First-principles data

With PW91, we obtain for cubic Se3S (space group Im-3m) (remark: doubtful: it includes the strain energy of another functional's geometry) a ΔE_mix vs. Pm-3m S and Pm-3m Se of 9.812 meV/atom.